Computed values

crystal, symmetry, functional, ε2^inter(0.5 eV), ε2^inter(0.75 eV), ε2^inter(1 eV), ε2^inter(1.25 eV), ε2^inter(1.5 eV), ε2^inter(2 eV)
hexagonal InTi6Sb2, P-62m, r2SCAN, 48, 42, 37, 38, 35, 15